Calculated properties

We ran GGA-PBEsol on NaLi2C3 (sodium lithium carbide) (Imm2) and found that its static dielectric constant is 7.5.

When AlGaF6 (R-3) is calculated with GGA-PBE, the static dielectric constant is 5.8.

We ran GGA-PBEsol on Mg2CdZnO4 (magnesium cadmium zinc oxide) (Pm) and found that its static dielectric constant is 7.9.

We ran r2SCAN meta-GGA on Mg2Zn4S3Te3 (Cm) (remark: doubtful) and found that its static dielectric constant is 9.1.

When LiF (lithium fluoride) (Fm-3m) is calculated with r²SCAN+D4, the static dielectric constant is 8.4. When LiF (Fm-3m) is measured, the static permittivity is 9.27 (298 K, static field).

We ran GGA-PBEsol on RbKNiF6 (F-43m) and found that its static dielectric constant is 5.6.

When Ag4Br3Cl (Pm-3m) is calculated with GGA-PBE, the static dielectric constant is 21.1.

When Si5GeN8 (I-4) is calculated with GGA-PBEsol, the static dielectric constant is 9.9.

We ran GGA-PBEsol on Li2AlGaC2 (lithium aluminum gallium carbide) (P-4m2) (remark: doubtful) and found that its static dielectric constant is 13.7.

We ran PBE+D3(BJ) on rhombohedral bismuth triiodide and found that its static dielectric constant is 13.3. Experimentally, BiI3 (R-3) has a static permittivity of 8.6 (rhombohedral, along c).

We ran GGA-PBE on Ga2TeS2 (P1) (remark: doubtful) and found that its static dielectric constant is 11.9.

We ran GGA-PBE on NaCl-type strontium sulfide and found that its static dielectric constant is 11.9. When it is measured, the static permittivity is 9.4.

When Sc3Al2GaN6 (scandium aluminum gallium nitride) (C2/m) is calculated with GGA-PBE, the static dielectric constant is 38.5.

We ran r2SCAN meta-GGA on TiGeO4 (Cmmm) and found that its static dielectric constant is 56.1.

When Al3InAsSb3 (R3m) is calculated with GGA-PBEsol (remark: doubtful), the static dielectric constant is 14.6.

We ran GGA-PBEsol on ZnAl2S4 (Fd-3m) and found that its static dielectric constant is 11.0.

When CsRbZrF6 (cesium rubidium zirconium fluoride) (P3m1) is calculated with GGA-PBEsol, the static dielectric constant is 10.5.

We ran GGA-PBEsol on Zr3TiO8 (zirconium titanium oxide) (I-42m) and found that its static dielectric constant is 42.8.

We ran GGA-PBEsol on Mg2CdZnS2O2 (Pm) (remark: doubtful) and found that its static dielectric constant is 10.0.

When Mg6SeS2Te3 (P-62m) is calculated with GGA-PBE (remark: doubtful), the static dielectric constant is 19.8.

When AlInGa4P4As2 (Cm) is calculated with GGA-PBEsol (remark: doubtful), the static dielectric constant is 13.4.

We ran DFT-LDA on Ag3CrO4Cl (P4/nmm) (remark: doubtful) and found that its static dielectric constant is 12.1.

When Na4TlCl4Br (R-3m) is calculated with GGA-PBEsol, the static dielectric constant is 8.2.

When ScInN2 (P3m1) is calculated with r2SCAN meta-GGA, the static dielectric constant is 12.3.

We ran GGA-PBE on MgCdZn2O4 (Pm) (remark: doubtful) and found that its static dielectric constant is 10.2.

We ran GGA-PBEsol on Al3P2As (P3m1) and found that its static dielectric constant is 10.9.

When AlB2P3 (Cmc2_1) is calculated with GGA-PBE (remark: doubtful), the static dielectric constant is 10.8.

When Al3BP4 (P-43m) is calculated with GGA-PBEsol (remark: doubtful), the static dielectric constant is 11.4.

We ran GGA-PBE on PbTiO3 (lead titanate) (R3m) and found that its static dielectric constant is 152.2. Measurements on PbTiO3 (P4mm) find a static permittivity of 203 (eps33, constant stress, poled).

We ran GGA-PBEsol on Zn4Te3Se (P-43m) (remark: doubtful) and found that its static dielectric constant is 11.6.

When MgZnHfSnO6 (R3) is calculated with GGA-PBEsol, the static dielectric constant is 17.0.

When SnGe3O8 (C2/m) is calculated with GGA-PBEsol (remark: doubtful), the static dielectric constant is 14.5.